Compound; Symmetry; Case; Theory; Density of states within about 0.4 eV of the Fermi level [states/eV per atom]; Spin polarisation near the Fermi level [%]; Net spin moment of the cell [μB]; Largest spin moment on one atom [μB]
Co8Pd; No. 139; neutral Co-site vacancy (next to 11 Co and 1 Pd), 27-atom cell; r2SCAN; 0.788; -68.91; 44.14; 2.024